Calculations on GeBi2Te4 in #166 (+2% biaxial strain in the (10-10) plane) with r²SCAN+rVV10 yield an electron effective mass m* of 0.13 m0.
With TPSS, we obtain for ScZrTaO6 in #163 (on the lattice of ScTiTaO6) an electron effective mass m* of 1.19 m0.